Computed values

r²SCAN+rVV10 predicts that Tl2SbSe3 (space group C2/m) has a mean Bader basin volume (Tl) of 27.6 Å³, a mean Bader basin volume (Sb) of 22.5 Å³ and a mean Bader basin volume (Se) of 29.9 Å³.

r²SCAN+U gives RbCo(SO4)2 (space group P-1) a mean Bader basin volume (Rb) of 26.3 Å³, a mean Bader basin volume (Co) of 7.5 Å³, a mean Bader basin volume (S) of 3.5 Å³ and a mean Bader basin volume (O) of 15.3 Å³.

r²SCAN+U predicts that Tl2CdNiF6 (space group Fm-3m) has a mean Bader basin volume (Tl) of 25.8 Å³, a mean Bader basin volume (Cd) of 13.4 Å³, a mean Bader basin volume (Ni) of 8.6 Å³ and a mean Bader basin volume (F) of 13.1 Å³.

r²SCAN+rVV10 predicts that BaPtAgSb₂ (space group P4/nmm, tetragonal) has a mean Bader basin volume (Ba) of 26.1 Å³, a mean Bader basin volume (Pt) of 25.4 Å³, a mean Bader basin volume (Ag) of 22.4 Å³ and a mean Bader basin volume (Sb) of 26.1 Å³.

r2SCAN gives CoAuGe₂ (space group R3̄m, rhombohedral) a mean Bader basin volume (Co) of 12.0 Å³, a mean Bader basin volume (Au) of 20.4 Å³ and a mean Bader basin volume (Ge) of 15.9 Å³.

r2SCAN predicts that TaNiZn (space group P6̄2m, hexagonal) has a mean Bader basin volume (Ta) of 14.5 Å³, a mean Bader basin volume (Ni) of 13.6 Å³ and a mean Bader basin volume (Zn) of 12.9 Å³.

r2SCAN gives Nb₄VSi₃ (space group I4/mcm, tetragonal) a mean Bader basin volume (Nb) of 14.8 Å³, a mean Bader basin volume (V) of 11.2 Å³ and a mean Bader basin volume (Si) of 17.4 Å³.

r2SCAN predicts that K₂S₂O₆ (potassium dithionate) (space group P321, trigonal) has a mean Bader basin volume (K) of 20.1 Å³, a mean Bader basin volume (S) of 5.7 Å³ and a mean Bader basin volume (O) of 18.6 Å³.